DFT results

Q: What does PBE+U give for TaVO5(010) surface (P2_1/m, No. 11) (5.6 Å film) (remark: doubtful: it includes the strain energy of another functional's geometry)?
A: The surface energy per unit area is 0.5 J/m².

Task: estimate the PET-OMat-S (machine-learned potential) result for the (11-20) surface of In2NP (P3m1) (7.6 Å film).
Answer: surface energy per unit area 0.4 J/m²

Task: estimate the DFT (PBEsol) result for the (010) surface of Sc2InY2N5 (Immm) (4.7 Å film).
Answer: surface energy per unit area 1.0 J/m²

Task: estimate the DFT (PBEsol) result for FeNiB(110) surface (Fmmm, No. 69) (7.1 Å film).
Answer: surface energy per unit area 2.8 J/m²

Q: What does PET-MAD-S 1.6 (machine-learned potential) give for Sr2N(11-20) surface (R-3m, No. 166) (9.5 Å film)?
A: The surface energy per unit area is 0.6 J/m².

Task: estimate the SevenNet-0 (machine-learned potential) result for PdNi(11-20) surface (R-3m, No. 166) (5.3 Å film).
Answer: surface energy per unit area 1.7 J/m²

Task: estimate the DFT (PBE) result for LuZrAu4(100) surface (C2/m, No. 12) (17.8 Å film).
Answer: surface energy per unit area 1.4 J/m²

Q: What does WC give for ordered In0.5Ga0.5N(11-20) surface (P3m1, No. 156) (10.1 Å film) (remark: doubtful: it includes the strain energy of another functional's geometry)?
A: The surface energy per unit area is 1.4 J/m².

Task: estimate the DFT (PBE) result for AgCuPdSn(100) surface (Pmn2_1, No. 31) (6.8 Å film) (remark: doubtful: it includes the strain energy of another functional's geometry).
Answer: surface energy per unit area 0.7 J/m²

Task: estimate the DFT (PBEsol) result for MgCaO2(10-10) surface (R-3m, No. 166) (4.6 Å film).
Answer: surface energy per unit area 1.7 J/m²

Q: What does DFT (r2SCAN) give for SeS(001) surface (P4/mmm, No. 123) (8.2 Å film) (remark: doubtful: it includes the strain energy of another functional's geometry)?
A: The surface energy per unit area is 0.1 J/m².

Q: What does DFT (r2SCAN) give for monoclinic NaOH(010) surface (6.7 Å film)?
A: The surface energy per unit area is 0.5 J/m².

Q: What does PBE+D3(BJ) give for Ge2SiC(11-20) surface (R3m, No. 160) (7.1 Å film) (remark: doubtful: it includes the strain energy of another functional's geometry)?
A: The surface energy per unit area is 1.1 J/m².

Q: What does DFT (PBE) give for ReTe2(110) surface (Pa-3, No. 205) (9.2 Å film) (remark: doubtful: it includes the strain energy of another functional's geometry)?
A: The surface energy per unit area is 0.7 J/m².

Task: estimate the DFT (PBE) result for NbP(110) surface (I4_1md, No. 109) (5.9 Å film) (remark: doubtful: it includes the strain energy of another functional's geometry).
Answer: surface energy per unit area 2.2 J/m²

Task: estimate the DFT (PBE) result for HfPtS2Se2(110) surface (Imm2, No. 44) (15.8 Å film).
Answer: surface energy per unit area 0.4 J/m²

Task: estimate the DFT (PBE) result for the (111) surface of L12 La3In (Pm-3m) (14.7 Å film).
Answer: surface energy per unit area 0.7 J/m²

Task: estimate the DFT (PBEsol) result for WMoN(110) surface (I4_1md, No. 109) (4.5 Å film).
Answer: surface energy per unit area 3.1 J/m²

As measured, TiO2 (rutile, P42/mnm) has a mean surface energy of 2.2 J/m² (calorimetry).
Q: What does DFT (PBEsol) give for the (100) surface of TiO2-II (Pbcn) (9.1 Å film)?
A: The surface energy per unit area is 1.3 J/m².

Task: estimate the PET-MAD-S 1.6 (machine-learned potential) result for ordered Zr0.5Ti0.5Si2(001) surface (P2/c, No. 13) (8.5 Å film).
Answer: surface energy per unit area 2.1 J/m²

When the (110) surface of GaP (F-43m) is measured, the surface energy is 1.5 J/m² (single crystal, (110) face, indentation bend fracture).
Q: What does DFT (r2SCAN) give for cubic GaP(110) surface (3.9 Å film) (remark: doubtful: it includes the strain energy of another functional's geometry)?
A: The surface energy per unit area is 0.7 J/m².

Q: What does MACE-MPA-0 (machine-learned potential) give for FeCoSi4(11-20) surface (R-3m, No. 166) (5.6 Å film)?
A: The surface energy per unit area is 1.5 J/m².

Task: estimate the BLYP result for TaVWSi6(110) surface (I4mm, No. 107) (9.0 Å film) (remark: doubtful: it includes the strain energy of another functional's geometry).
Answer: surface energy per unit area 1.5 J/m²

Task: estimate the PET-MAD-S 1.6 (machine-learned potential) result for Na3AsS4(001) surface (I-43m, No. 217) (7.0 Å film).
Answer: surface energy per unit area 0.3 J/m²